DFT results

r2SCAN+rVV10 run on a 5-atom Co cluster on bare Si(100), with buckled dimers (p(2×2)), unreacted with the surface (remark: this method missed its lab check; an atom lies within the surface; rests on an intact structure that is metastable against reacting with the surface; its magnetic state differs between methods; the flat form isn't level) finished: energy of the heaped or upright form less the flat-lying form = -0.21 eV